Calculated properties

CoCu [P-6m2] was studied in DFT-PBE, where its volume per atom equals 11.4 Å^3/atom.